Simulation summary

monoclinic GaAlO3(011) surface (space group P2_1/c) / r2SCAN / surface energy per unit area: 1.70 J m-2
monoclinic Sc15Ru8OsPt7Si(010) surface (space group Cm) / PBEsol / surface energy per unit area: 1.99 J m-2
Zr5Ge2 (space group C2/c), (201) surface / r2SCAN / surface energy per unit area: 1.79 J m-2
rhombohedral NiSc8In22TcS48(0001) surface (space group R3) / r2SCAN / surface energy per unit area: 0.27 J m-2
BiP9 (space group P21), (051) surface / r2SCAN / surface energy per unit area: 0.06 J m-2
orthorhombic Mg2CdZn2Se5(152) surface (space group Imm2) / r2SCAN / surface energy per unit area: 0.45 J m-2
monoclinic ordered Sn0.75Ge0.25O2(010) surface (space group P2_1/c) / r2SCAN / surface energy per unit area: 1.36 J m-2
tetragonal Sr2GaTaO6(211) surface (space group I4/m) / r2SCAN (remark: perhaps lowered by a distortion) / surface energy per unit area: 1.31 J m-2